DFT results

Formula & Space group & System & Theory & Remark & Result \\
\hline
orthorhombic Au₂In & Cmc2₁ & cadmium-on-indium substitution (CdIn), 1 out of 12 & r2SCAN+SOC & - & density of states within about 0.4 eV of the Fermi level 0.290 states/eV per atom \\
cubic TaPtAl & F-43m & neutral aluminum-on-platinum antisite (AlPt), simulation box of 24 atoms & optB88-vdW+SOC & doubtful & net spin moment of the cell 0.108 μB; largest spin moment on one atom 0.012 μB \\